Compound; Space group; Functional; Remark; Result
tetragonal AuLaO; P4/nmm; r²SCAN+rVV10; -; net magnetization 0.00 μB/atom
trigonal GaCu2Y3; P-3m1; r²SCAN; -; "G 36 GPa; E-modulus 93 GPa"
cubic Ga26MnN27; Fm-3m; r²SCANh; the magnetic order is undecided; net magnetization 0.07 μB/atom
orthorhombic Fe3Mn13(013) slab; Amm2; r²SCAN; -; surface energy γ 1.88 J m-2